[r²SCAN+rVV10] Ca2Co (Pnma, #62): ⟨V_Bader⟩(Ca) = 25.6 Å³, ⟨V_Bader⟩(Co) = 38.7 Å³
[r²SCAN] Lu2O2(SO4) (C2/c, #15): ⟨V_Bader⟩(Lu) = 11.9 Å³, ⟨V_Bader⟩(S) = 3.2 Å³, ⟨V_Bader⟩(O) = 12.3 Å³
[r²SCAN] Y3IrIn3Ge2 (P-62m): ⟨V_Bader⟩(Y) = 16.6 Å³, ⟨V_Bader⟩(Ir) = 26.3 Å³, ⟨V_Bader⟩(In) = 21.5 Å³, ⟨V_Bader⟩(Ge) = 28.6 Å³
[r²SCAN] K4PoO4 (P-1): ⟨V_Bader⟩(K) = 21.5 Å³, ⟨V_Bader⟩(Po) = 25.9 Å³, ⟨V_Bader⟩(O) = 19.7 Å³
[r²SCAN+rVV10] Ba3GeTe4 (Pmn21): ⟨V_Bader⟩(Ba) = 29.7 Å³, ⟨V_Bader⟩(Ge) = 27.6 Å³, ⟨V_Bader⟩(Te) = 52.7 Å³
[r²SCAN] La6RuIrPt2 (R3, #146): ⟨V_Bader⟩(La) = 27.8 Å³, ⟨V_Bader⟩(Ru) = 33.6 Å³, ⟨V_Bader⟩(Ir) = 35.4 Å³, ⟨V_Bader⟩(Pt) = 35.8 Å³
[r²SCAN] ZrAsTe (Immm, #71): ⟨V_Bader⟩(Zr) = 14.4 Å³, ⟨V_Bader⟩(As) = 25.5 Å³, ⟨V_Bader⟩(Te) = 32.4 Å³
[r²SCAN] Ti5FeCo4 (P4/mmm, #123): ⟨V_Bader⟩(Ti) = 9.9 Å³, ⟨V_Bader⟩(Fe) = 16.6 Å³, ⟨V_Bader⟩(Co) = 16.8 Å³